* single Ga interstitial in H-free a-SiOC containing 9% C, most stable site in each amorphous cell, cell-averaged: r2SCAN+rVV10 on r2SCAN geometries (remark: not checked against measurements; the glass is a bond-switching model) (1+/0) donor level above the valence band 3.19 eV
* reaction CH2NH2* → CHNH2* + H* on Si-terminated ZrSi2(021) (axes c < a < b): rev-vdW-DF2 (remark: not checked against measurements) reaction energy at infinite separation of the adsorbed species 0.25 eV